Computed values

compound, symmetry, case, method, result
monoclinic HfMgCu2Se4, "Pm, no. 6", "temperature: 600, doping: 20", r²SCAN, "electron conductivity effective mass m*_c (n = 10²⁰ cm⁻³, T = 600 K) 0.68 mₑ; complexity factor N_v*K* at an electron doping level of 10²⁰ cm⁻³ and T = 600 K 4.1; (S²σ)_max for electron doping along the highest-PF axis (CRTA, τ = 10 fs, T = 600 K) 105.7 μW/(cm K²); p-type conductivity mass at 600 K and a doping level of 10²⁰ cm⁻³ 0.86 mₑ; Fermi surface complexity factor at 600 K for a hole concentration of 10²⁰ cm⁻³ 1.9; best-axis power factor S²σ at optimal hole doping at 600 K for a relaxation time of 10 fs 32.3 μW/(cm K²)"
tetragonal ZnNdSbO, "P4/nmm, no. 129", "temperature: 600, doping: 20", r²SCAN, "electron conductivity effective mass m*_c (n = 10²⁰ cm⁻³, T = 600 K) 0.26 mₑ; complexity factor N_v*K* at an electron doping level of 10²⁰ cm⁻³ and T = 600 K 1.6; (S²σ)_max for electron doping along the highest-PF axis (CRTA, τ = 10 fs, T = 600 K) 15.2 μW/(cm K²); p-type conductivity mass at 600 K and a doping level of 10²⁰ cm⁻³ 0.48 mₑ; Fermi surface complexity factor at 600 K for a hole concentration of 10²⁰ cm⁻³ 3.2; best-axis power factor S²σ at optimal hole doping at 600 K for a relaxation time of 10 fs 55.0 μW/(cm K²)"
hexagonal BaLiP, "P6_3/mmc, no. 194", "temperature: 600, doping: 20", r²SCAN, "electron conductivity effective mass m*_c (n = 10²⁰ cm⁻³, T = 600 K) 0.51 mₑ; complexity factor N_v*K* at an electron doping level of 10²⁰ cm⁻³ and T = 600 K 5.0; (S²σ)_max for electron doping along the highest-PF axis (CRTA, τ = 10 fs, T = 600 K) 48.2 μW/(cm K²); p-type conductivity mass at 600 K and a doping level of 10²⁰ cm⁻³ 0.77 mₑ; Fermi surface complexity factor at 600 K for a hole concentration of 10²⁰ cm⁻³ 2.0; best-axis power factor S²σ at optimal hole doping at 600 K for a relaxation time of 10 fs 28.2 μW/(cm K²)"
CdUO4, Cmmm, "temperature: 600, doping: 20", r²SCAN, "electron conductivity effective mass m*_c (n = 10²⁰ cm⁻³, T = 600 K) 13.54 mₑ; complexity factor N_v*K* at an electron doping level of 10²⁰ cm⁻³ and T = 600 K 0.3; (S²σ)_max for electron doping along the highest-PF axis (CRTA, τ = 10 fs, T = 600 K) 29.5 μW/(cm K²); p-type conductivity mass at 600 K and a doping level of 10²⁰ cm⁻³ 6.15 mₑ; Fermi surface complexity factor at 600 K for a hole concentration of 10²⁰ cm⁻³ 1.0; best-axis power factor S²σ at optimal hole doping at 600 K for a relaxation time of 10 fs 45.9 μW/(cm K²)"
tetragonal SmH3, "I4/mmm, no. 139", "temperature: 600, doping: 20", r²SCAN, "electron conductivity effective mass m*_c (n = 10²⁰ cm⁻³, T = 600 K) 0.24 mₑ; complexity factor N_v*K* at an electron doping level of 10²⁰ cm⁻³ and T = 600 K 10.1; (S²σ)_max for electron doping along the highest-PF axis (CRTA, τ = 10 fs, T = 600 K) 89.4 μW/(cm K²); p-type conductivity mass at 600 K and a doping level of 10²⁰ cm⁻³ 0.56 mₑ; Fermi surface complexity factor at 600 K for a hole concentration of 10²⁰ cm⁻³ 3.2; best-axis power factor S²σ at optimal hole doping at 600 K for a relaxation time of 10 fs 43.4 μW/(cm K²)"
rhombohedral As2Te2S, "R-3m, no. 166", "temperature: 600, doping: 20", r2SCAN with spin-orbit coupling, "electron conductivity effective mass m*_c (n = 10²⁰ cm⁻³, T = 600 K) 0.29 mₑ; p-type conductivity mass at 600 K and a doping level of 10²⁰ cm⁻³ 0.34 mₑ; p-type PF_max (600 K, τ = 10 fs) 60.5 μW/(cm K²); best-axis power factor S²σ at optimal hole doping at 600 K for a relaxation time of 10 fs 72.1 μW/(cm K²)"